rhombohedral TaIr3 (R-3m), (0001) surface plane, t_film = 4.5 Å; r²SCAN; surface energy 2.74 J/m2
tetragonal Ti5RhSb2 (I4/mcm), (101) surface plane, t_film = 11.5 Å; PET-MAD-S 1.6 (machine-learned potential); surface energy 1.68 J/m2
β-Co2As2O7 (C2/m), (110) surface, 14.9 Å film; PET-OMat-S (machine-learned potential) (remark: doubtful: the cells may differ in a second way, such as a distortion that only some of them made, so their differences needn't come from the stated change); surface energy 0.41 J/m2
hexagonal Ca2Mg3Ag (P63/mmc), (10-10) surface plane, t_film = 15.8 Å; r²SCAN; surface energy 0.71 J/m2
tetragonal LaY4Ag (P4/mmm), (101) surface plane, t_film = 10.4 Å; rev-vdW-DF2 (remark: doubtful: it includes the strain energy of another functional's geometry); surface energy 1.16 J/m2
tetragonal AlSb (P42/mnm), (100) surface plane, t_film = 7.5 Å; HSE06 (remark: doubtful: it includes the strain energy of another functional's geometry); surface energy 0.21 J/m2
rhombohedral IrRh2Pt (R-3m), (11-20) surface plane, t_film = 5.4 Å; r²SCAN; surface energy 2.69 J/m2
orthorhombic TaIr5 (Cmmm), (100) surface plane, t_film = 3.9 Å; HSE06 (remark: doubtful: it includes the strain energy of another functional's geometry); surface energy 3.46 J/m2
monoclinic ordered Mg0.5Cd0.5Se (Cm), (010) surface plane, t_film = 10.6 Å; PET-OMat-S+D3(BJ) (machine-learned potential); surface energy 0.55 J/m2
hexagonal IrZn2Ge (P63/mmc), (0001) surface plane, t_film = 12.3 Å; LDA+SOC; surface energy 1.31 J/m2
orthorhombic InGa2As2Sb (Imm2), (100) surface plane, t_film = 4.2 Å; MACE-MPA-0 (machine-learned potential); surface energy 0.37 J/m2
monoclinic Co2Pt4Ni3 (C2/m), (001) surface plane, t_film = 12.8 Å; HISS (remark: doubtful: it includes the strain energy of another functional's geometry); surface energy 1.17 J/m2
monoclinic LuNbO4 (C2/m), (110) surface plane, t_film = 11.3 Å; GGA-PBEsol; surface energy 0.64 J/m2
cubic CaAuAgIn (F-43m), (110) surface plane, t_film = 9.8 Å; optB88-vdW (remark: doubtful: it includes the strain energy of another functional's geometry); surface energy 0.84 J/m2
Na2PtTe2 (Cmc21), (010) surface, 11.4 Å film; HSE06; surface energy 0.35 J/m2
trigonal NbW2 (P-3m1), (10-10) surface plane, t_film = 15.6 Å; r²SCAN; surface energy 3.54 J/m2
rhombohedral LaRuCo2 (R3m), (11-20) surface plane, t_film = 4.1 Å; GGA-PBEsol; surface energy 1.91 J/m2
WMoSiGe3 (Cm), (010) surface, 9.8 Å film; WC (remark: doubtful: it includes the strain energy of another functional's geometry); surface energy 2.35 J/m2
trigonal Ba2SnTe3 (P-3m1), (11-20) surface plane, t_film = 4.8 Å; r2SCAN+SOC (remark: doubtful: it includes the strain energy of another functional's geometry); surface energy 0.31 J/m2
rhombohedral ordered Ga0.75Al0.25N (R3m), (11-20) surface plane, t_film = 6.3 Å; SevenNet-l3i5 (machine-learned potential); surface energy 1.79 J/m2
PbClBr (Pnma), (110) surface, 3.9 Å film; PET-OMAD-S (machine-learned potential); surface energy 0.15 J/m2
Cs4CaF5 (I4/m), (001) surface, 9.0 Å film; HSEsol (remark: doubtful: it includes the strain energy of another functional's geometry); surface energy 0.20 J/m2
AlBN2 (P-4m2), (100) surface, 4.2 Å film; PET-OMat-S (machine-learned potential); surface energy 2.23 J/m2
tetragonal ordered NiGa0.8Al0.2 (P4/mmm), (110) surface plane, t_film = 8.2 Å; r²SCAN; surface energy 1.32 J/m2